* UCuGa (P63/mmc), (11-20) surface, thickness t = 9.1 Å: DFT-PBEsol average nearest-neighbor distance ⟨d_NN⟩ 2.661 Å, geometric slab thickness excluding atomic radii 7.038 Å, shortest interatomic contact 2.595 Å
* LaCoO3 (R-3c): DFT-HSE06 calculated maximum bandgap in the neighbourhood of the Fermi energy 2.638 eV, calculated ε(lowest unoccupied) − ε(highest occupied) 2.638 eV; vs lab value: band gap 0.3 eV
* TaPt (Pmma): r²SCAN+D3(BJ) electronic density of states near the Fermi level (within about 0.4 eV) 0.710 states/eV per atom
* Ba2GeO4 (I4/mmm), (001) surface, thickness t = 12.9 Å: DFT-PBEsol CBM depth below vacuum 0.9 eV
* VSn2PtS8 (Cm), nanosheet, 2-layer slab: DFT (LDA) total magnetic moment per atom 0.1 μB per atom
* BaZnSe2 (P42/m), (101) surface, 4.3 Å film: HSE03+SOC calculated minimum direct energy gap 2.769 eV
* LaScFe2O6 (R3), neutral V_La center, 40-atom simulation cell: AM05 (remark: doubtful: the moment doesn't fit the electron count, so bands are partly filled on this k-mesh) calculated ε(lowest unoccupied) − ε(highest occupied) 0.000 eV
* CuPbAsO4 (P-1), neutral V_O center (site 1 of 4), 28-atom simulation cell: GW (G₀W₀@r²SCAN) calculated maximum bandgap in the neighbourhood of the Fermi energy 3.103 eV, calculated ε(lowest unoccupied) − ε(highest occupied) 3.103 eV